Computed values

## AlB2-type MgB$_{2}$ in P6/mmm, dilute Y impurity
r²SCAN results
Mg-site substitutional solution enthalpy of Y: -1.21 eV
solution energy of Y on the Mg site at saturation: 1.22 eV
relaxation volume of Y on the Mg site: 8.8 Å3
binding energy E$_{bind}$ of the Y–vacancy pair (Y on the Mg sublattice): 0.11 eV